First-principles data

Task: estimate the PET-MAD-S 1.6 (machine-learned potential) result for cubic V3Al2C [P4_132, cubic].
Answer: incompressibility 174 GPa

Task: estimate the DFT-PBEsol result for Ba2LaRh [P4/nmm].
Answer: V/N 39.7 A^3/atom

Q: What does DFT-PBEsol give for a neutral Ag antisite on the Pd site (AgPd) in rhombohedral LaPdAg2In4 [R-3m, rhombohedral] (32-atom cell, from the pure elements)?
A: The ΔEf is 0.95 eV.

Task: estimate the r²SCAN+D3(BJ) result for the (001) surface of TaNb2Ge6 [C222] (13.5 Å film).
Answer: D(E) averaged from about 0.2 eV below to about 0.2 eV above EF 0.620 states/eV per atom

Task: estimate the DFT-PBEsol result for Zr3Ru4Ga [C2/m].
Answer: D(E) averaged from about 0.4 eV below to about 0.4 eV above EF 0.399 states/eV per atom

Task: estimate the DFT (LDA) result for monoclinic V2SeS3H2 [Pm, monoclinic] (remark: doubtful: it includes the strain energy of another functional's geometry).
Answer: E_f -0.81 eV/atom

Q: What does PET-MAD-S 1.6 (machine-learned potential) give for monoclinic Y5AgSe3S [Cm, monoclinic]?
A: The incompressibility is 74 GPa.

Task: estimate the TASK result for a neutral I-site vacancy (VI) (site 1 of 6) in monoclinic ordered In0.5Al0.5I2 [P2_1/m, monoclinic] (24-atom cell).
Answer: total magnetic moment per cell 1 μ_B and maximum atom-resolved spin moment 0.167 μ_B

Q: What does SCAN+rVV10 give for tetragonal CaNiGe(100) surface [P4/nmm, tetragonal] (10.3 Å film)?
A: The workfunction is 3.37 eV.

Q: What does DFT (LDA) give for orthorhombic InGaSSe(100) surface [Pmn2_1, orthorhombic] (9.7 Å film)?
A: The EA is 4.75 eV.

Task: estimate the DFT-r2SCAN result for a Mg substitutional on Ag (MgAg) (site 2 of 3) in monoclinic Ag5Cu4 [C2/m, monoclinic] (1 in 20).
Answer: energy of substitution -0.51 eV

Task: estimate the DFT-PBEsol result for tetragonal VCoPtPd [I-4m2, tetragonal] (remark: doubtful).
Answer: unit-cell edge length a 3.740 Å, c lattice constant 7.496 Å, mass density 13.03 g/cm³, average nearest-neighbor distance 2.644 Å and minimum distance between any two atoms 2.644 Å

Q: What does MACE-MPA-0+D3(BJ) (machine-learned potential) give for hexagonal La2YScO6 [P-6m2, hexagonal]?
A: The V/N is 19.7 A^3/atom.

Task: estimate the r²SCAN-L result for rhombohedral V3Ru2Fe2 [R-3m, rhombohedral].
Answer: D(E) averaged from about 0.2 eV below to about 0.2 eV above EF 0.994 states/eV per atom, spin polarization P close to the Fermi level 9.45 % and maximum atom-resolved spin moment 2.312 μ_B

Task: estimate the r²SCAN+rVV10 result for a Zn substitutional on Cu (ZnCu) in tetragonal Rb2Cu2TiS4 [P4_2/mcm, tetragonal] (1 in 8).
Answer: total magnetic moment per cell 1 μ_B and maximum atom-resolved spin moment 0.356 μ_B

Task: estimate the DFT-r2SCAN result for a neutral Pt-site vacancy (VPt) (8-fold site) in monoclinic Nb4Pt5Ge5 [C2, monoclinic] (28-atom cell, from the pure elements).
Answer: ΔEf 3.32 eV